First-principles data

Q: What does r2SCAN+U give for cubic Fr₂NpI₆ (Fm3̄m)?
A: The Vzz at the Fr nucleus is -0.005 ×10²¹ V/m², the electric field gradient asymmetry η at the francium nucleus is 0.00, the Vzz at the I nucleus is 13.5 ×10²¹ V/m², the electric field gradient asymmetry η at the iodine nucleus is 0.00, the I quadrupolar coupling constant CQ (absolute value) is 224 MHz and the maximum iodine nuclear quadrupole resonance (NQR) frequency is 67.2 MHz.